Formula  Symmetry  System  measured  Functional  Remark  Result
rhombohedral Sr2AuN  R-3m  -  -  r²SCAN  -  heat of formation -0.75 eV/atom
tetragonal Lu2Au2Sn(100) surface  P42/mnm  d_slab = 11.6 Å  -  HSE  -  workfunction 3.67 eV
inverse perovskite Ti3InN  -  Al incorporated on the In sublattice, 1 out of 8  -  PET-OMat-S (machine-learned potential)  -  substitutional energy -0.52 eV
cubic Ni(110) surface  Fm-3m  d_slab = 6.1 Å  Ni (Fm-3m): mean surface energy = 2.28 J/m² (crystal-vapor)  r²SCAN  doubtful: it includes the strain energy of another functional's geometry  specific surface energy 2.54 J/m²
orthorhombic AgFeF4  Cmcm  Sn incorporated on the Fe sublattice, 1 out of 6  -  r2SCAN+rVV10  not the ground state  net spin magnetisation per cell 24 μB; largest local spin magnetic moment μ_spin 4.065 μB
orthorhombic YIrSn(001) surface  Pnma  d_slab = 15.9 Å  -  r²SCAN  -  mean NN distance 2.740 Å; geometric slab thickness excluding atomic radii 14.54 Å; shortest interatomic distance d_min 2.672 Å
tetragonal SrMg5Y4  P4/mmm  -  -  MVS  -  electronic DOS in a window of about ±0.4 eV centered on the Fermi energy 0.807 states/eV per atom
monoclinic Ca2SiO4(001) surface  C2/c  d_slab = 14.9 Å  -  GGA-PBEsol  -  specific surface energy 0.72 J/m²
trigonal Nb10Sn7  P-31m  neutral O interstitial, 34-atom supercell  -  vdW-DF3-opt2  -  electronic DOS in a window of about ±0.4 eV centered on the Fermi energy 0.679 states/eV per atom
Mg4Zn4S5Se3  P3m1  neutral Se vacancy (site 3 of 3), 48-atom cell  -  OFR2  -  calculated widest DOS gap near the Fermi level EF 1.624 eV; calculated HOMO-LUMO energy gap ΔEHL 1.624 eV
double perovskite Sr2AlTaO6  -  Zn incorporated on the Al sublattice, 1 out of 4  -  r²SCAN  -  substitutional energy 6.58 eV
tetragonal HfTiIr2Co2Zn2  P-4m2  neutral Zn-on-Hf antisite, 32-site supercell, all Δμ = 0 relative to the elemental phases  -  BEEF-vdW  -  formation enthalpy 1.81 eV